When a film of Ga0.8Si0.2O0.97N0.42 on 4H-SiC is calculated with r2SCAN with hybrid band edges (remark: a learned potential made the glass; this method failed a lab check: barrier for electrons), the electron tunneling barrier is -0.561 eV. We ran r2SCAN+rVV10 on P-3m1 Nd2O3(0001) on P21/c Ag2SiS3(10-1) and found that its work of separation W_sep is 0.38 J m-2, its shortest interfacial contact distance is 2.22 Å and its dipole-induced potential shift at the interface is 0.23 eV. We ran r2SCAN with HSE06 band edges on a cobalt monosilicide/germanium(111) stack and found that its Schottky barrier to the conduction band is 0.60 eV and its Schottky barrier to the valence band is 0.05 eV. We ran r2SCAN+rVV10 with HSE06 band edges on an orthorhombic lanthanum rhodate (100)/rhombohedral bismuth ferrite (11-20) heterostructure and found that its valence-band offset (LaRhO3 minus BiFeO3) is 0.63 eV and its conduction-band offset (LaRhO3 minus BiFeO3) is -0.60 eV. When a tetragonal copper aluminum ditelluride (110)/tetragonal InGaAs2(112) [zincblende (110)] heterostructure, coincidence cell 2 is calculated with HSE (remark: not checked against measurements), the valence-band offset (CuAlTe2 minus InGaAs2) is 0.01 eV and the conduction-band offset (CuAlTe2 minus InGaAs2) is 1.54 eV. We ran r2SCAN with HSE06 band edges on an Y5Si3/silicon(100) stack, with Au segregation (remark: this method failed its lab check) and found that its Schottky barrier to the conduction band is 0.23 eV and its Schottky barrier to the valence band is 0.89 eV. When the cadmium telluride/HgCdTe (Hg content 25%) heterojunction, (110) orientation, at the in-plane lattice constant of CdTe is calculated with HSE06 with spin–orbit coupling, the conduction-band offset (Hg0.25Cd0.75Te minus CdTe) is -0.329 eV, the valence-band offset (CdTe minus Hg0.25Cd0.75Te) is -0.133 eV, the calculated band gap E_g of CdTe is 1.266 eV and the calculated band gap E_g of Hg0.25Cd0.75Te is 0.805 eV. When Nb5Si3 on Si(001), with segregated Al is calculated with r²SCAN, the specific interface energy γ_i is 1.46 J m-2. When an YGa2/InGaP2(001) stack is calculated with r2SCAN with HSE06 band edges (remark: this method failed its lab check), the Schottky barrier to the conduction band is 0.74 eV and the Schottky barrier to the valence band is 0.99 eV. We ran r2SCAN+rVV10 with HSE06 band edges on a cubic cadmium telluride (100)/tetragonal gold(I) bromide (001) heterostructure and found that its valence-band offset (CdTe minus AuBr) is 0.67 eV and its conduction-band offset (CdTe minus AuBr) is -0.54 eV. When cubic aluminum arsenide (110) covered by cubic palladium(110) is calculated with r2SCAN+rVV10, the shortest interfacial contact distance is 2.39 Å and the dipole-induced potential shift at the interface is -0.25 eV. When tetragonal calcium molybdate (001) contacted by tetragonal iron platinum (001) is calculated with r2SCAN+rVV10 with HSE06 band edges (remark: this method failed a lab check: a barrier's change between two metals on one substrate), the Schottky barrier to the conduction band is 0.73 eV and the Schottky barrier to the valence band is 4.09 eV. We ran r2SCAN+rVV10 on cubic calcium fluoride (110) covered by tetragonal InGaSb2(100) [zincblende (110)] and found that its work of separation W_sep is 0.28 J m-2, its shortest interfacial contact distance is 2.18 Å and its dipole-induced potential shift at the interface is 1.80 eV. We ran r2SCAN+rVV10 with HSE06 band edges on F-43m InSb(110) on F-43m GaP(110) and found that its valence-band offset (InSb minus GaP) is 0.46 eV and its conduction-band offset (InSb minus GaP) is -1.66 eV. When the InGaAs (In content 18.75%)/AlGaAs (Al content 56.25%) heterojunction, (001) orientation, at the in-plane lattice constant of Al0.125Ga0.875As is calculated with HSE06 with spin–orbit coupling, the conduction-band offset (Al0.5625Ga0.4375As minus In0.1875Ga0.8125As) is 0.522 eV, the valence-band offset (In0.1875Ga0.8125As minus Al0.5625Ga0.4375As) is 0.404 eV, the calculated band gap E_g of In0.1875Ga0.8125As is 1.033 eV and the calculated band gap E_g of Al0.5625Ga0.4375As is 1.959 eV. We ran r²SCAN on a scandium arsenide/AlGaN2(10-10) stack and found that its specific interface energy γ_i is 0.84 J m-2.